Pd3Pb3Bi4 (space group Fmmm, #69)
functional: r2SCAN+rVV10
volume: 25.8 Å³/atom